Calculated properties

Sc,Ta-codoped polar orthorhombic Hf0.5Zr0.5O2 (Pca2₁) with 6.25% Sc and 6.25% Ta on the cation sites, σ = 0, Hf14Zr14Sc2Ta2O64 SQS (one configuration), homogeneous P reversal through P4_2/nmc | DFT-PBEsol (remark: not checked against measurements) | switching barrier: 60.8 meV per formula unit | energy of the reversed state relative to the start, with the dopants left in place: -1.1 meV per formula unit | spontaneous polarization (half the charge switched along c): 54.7 μC/cm²
polar orthorhombic HfO2 (space group 29) with cation-site Ca at 3.12% and compensating O vacancies on 1.56% of the O sublattice, (111) film, εxx = εyy = +3%, single SQS cell (Hf31CaO63), lowest unconstrained switching pathway found, 32 f.u. switched | DFT (LDA) (remark: not checked against measurements) | switching barrier: 15.7 meV per formula unit